First-principles data

r2SCAN gives BaCa2Pd9 in R-3m a ħω_p (intraband, unscreened) of 2.89 eV, a smallest principal Drude plasma energy ħω_p of 2.16 eV, a lowest volume plasmon energy Ep of 8.59 eV, a −ε′/ε″ (633 nm) of 0.16, a solar-weighted absorptance of an optically thick sample of 41 % and a luminous transmittance of a 10 nm thick film of 25 %.
r2SCAN gives monoclinic Sc₂YLaSe₄ in P2/m a ħω_p (intraband, unscreened) of 5.19 eV, a smallest principal Drude plasma energy ħω_p of 5.02 eV, a lowest volume plasmon energy Ep of 16.58 eV, a −ε′/ε″ (633 nm) of 1.1, a solar-weighted absorptance of an optically thick sample of 39 % and a luminous transmittance of a 10 nm thick film of 75 %.
r2SCAN+U gives rhombohedral PtNiO₂ in R3̄m a ħω_p (intraband, unscreened) of 5.85 eV, a smallest principal Drude plasma energy ħω_p of 4.61 eV, a lowest volume plasmon energy Ep of 6.37 eV, a −ε′/ε″ (633 nm) of 0.65, a solar-weighted absorptance of an optically thick sample of 38 % and a luminous transmittance of a 10 nm thick film of 57 %.
r2SCAN gives tetragonal ordered Zr₀.₅Ti₁.₅Ru in P4/mmm a ħω_p (intraband, unscreened) of 3.83 eV, a smallest principal Drude plasma energy ħω_p of 3.07 eV, a lowest volume plasmon energy Ep of 10.10 eV, a solar-weighted absorptance of an optically thick sample of 41 %, a luminous transmittance of a 10 nm thick film of 16 % and a hyperbolic bandwidth of 0.00 eV.
r2SCAN predicts that rhombohedral AlAuCu₂Sc₄ in R3̄m has a ħω_p (intraband, unscreened) of 3.69 eV, a smallest principal Drude plasma energy ħω_p of 3.24 eV, a lowest volume plasmon energy Ep of 13.24 eV, a −ε′/ε″ (633 nm) of 0.02, a solar-weighted absorptance of an optically thick sample of 46 % and a luminous transmittance of a 10 nm thick film of 35 %.
r2SCAN predicts that CsCl-type CdSc has a ħω_p (intraband, unscreened) of 4.41 eV, a lowest volume plasmon energy Ep of 12.07 eV, a solar-weighted absorptance of an optically thick sample of 49 %, a luminous transmittance of a 10 nm thick film of 32 % and an average interband dielectric loss factor ε″ over the 800–2500 nm band of 12.
r2SCAN predicts that tetragonal Sn₂AuZr in P4/nmm has a ħω_p (intraband, unscreened) of 4.21 eV, a smallest principal Drude plasma energy ħω_p of 3.64 eV, a lowest volume plasmon energy Ep of 14.19 eV, a solar-weighted absorptance of an optically thick sample of 39 %, a luminous transmittance of a 10 nm thick film of 15 % and a hyperbolic bandwidth of 0.00 eV.
r2SCAN predicts that monoclinic Cu₂Pt₃Pd₄ in C2/m has a ħω_p (intraband, unscreened) of 4.78 eV, a smallest principal Drude plasma energy ħω_p of 3.55 eV, a lowest volume plasmon energy Ep of 23.54 eV, a −ε′/ε″ (633 nm) of 0.71, a solar-weighted absorptance of an optically thick sample of 27 % and a luminous transmittance of a 10 nm thick film of 21 %.
r2SCAN gives monoclinic CuNi₃ in C2/m a ħω_p (intraband, unscreened) of 6.44 eV, a smallest principal Drude plasma energy ħω_p of 6.00 eV, a lowest volume plasmon energy Ep of 11.20 eV, a −ε′/ε″ (633 nm) of 0.74, a solar-weighted absorptance of an optically thick sample of 27 % and a luminous transmittance of a 10 nm thick film of 24 %.
r2SCAN gives Hf4AlC2S in P-6m2 a ħω_p (intraband, unscreened) of 3.17 eV, a smallest principal Drude plasma energy ħω_p of 1.91 eV, a lowest volume plasmon energy Ep of 20.18 eV, a solar-weighted absorptance of an optically thick sample of 49 %, a luminous transmittance of a 10 nm thick film of 32 % and a hyperbolic bandwidth of 0.00 eV.
r2SCAN gives orthorhombic Zr₆C₄As in Cmcm a ħω_p (intraband, unscreened) of 2.54 eV, a smallest principal Drude plasma energy ħω_p of 1.53 eV, a lowest volume plasmon energy Ep of 19.09 eV, a solar-weighted absorptance of an optically thick sample of 51 %, a luminous transmittance of a 10 nm thick film of 30 % and a hyperbolic bandwidth of 0.00 eV.
r2SCAN gives orthorhombic Nb₅Ti₅P₆ in Amm2 a ħω_p (intraband, unscreened) of 2.03 eV, a smallest principal Drude plasma energy ħω_p of 1.88 eV, a lowest volume plasmon energy Ep of 20.92 eV, a −ε′/ε″ (633 nm) of 0.05, a solar-weighted absorptance of an optically thick sample of 40 % and a luminous transmittance of a 10 nm thick film of 20 %.
r2SCAN predicts that La2ScRhPd2Sn3 in Amm2 has a ħω_p (intraband, unscreened) of 2.79 eV, a smallest principal Drude plasma energy ħω_p of 2.32 eV, a lowest volume plasmon energy Ep of 13.28 eV, a solar-weighted absorptance of an optically thick sample of 48 %, a luminous transmittance of a 10 nm thick film of 22 % and a hyperbolic bandwidth of 0.00 eV.
r2SCAN gives ScNiPt2 in P4/mmm a ħω_p (intraband, unscreened) of 4.39 eV, a smallest principal Drude plasma energy ħω_p of 4.02 eV, a lowest volume plasmon energy Ep of 11.75 eV, a solar-weighted absorptance of an optically thick sample of 42 %, a luminous transmittance of a 10 nm thick film of 13 % and a hyperbolic bandwidth of 0.00 eV.
r2SCAN predicts that RuSb in Pnma has a ħω_p (intraband, unscreened) of 3.79 eV, a smallest principal Drude plasma energy ħω_p of 3.13 eV, a solar-weighted absorptance of an optically thick sample of 53 %, a luminous transmittance of a 10 nm thick film of 27 % and an average interband dielectric loss factor ε″ over the 800–2500 nm band of 16.
r2SCAN predicts that Ag5AsSe6 in C2/m has a ħω_p (intraband, unscreened) of 3.47 eV, a smallest principal Drude plasma energy ħω_p of 3.17 eV, a lowest volume plasmon energy Ep of 2.02 eV, a width of the transparent window on the high-energy side of the plasmon of 0.00 eV, a solar-weighted absorptance of an optically thick sample of 43 % and a luminous transmittance of a 10 nm thick film of 48 %.